Computed values

formula  system  method  change in the vacuum level from the unmodified surface, with potentials aligned deep in the slab [eV]
monoclinic HfO2(-111) bearing 2.3 terminal and 2.3 bridging OH groups per nm², after uptake of 0.8 HF per nm²  surface unit cell of 1.31 nm²  HSE06//r2SCAN+rVV10  0.01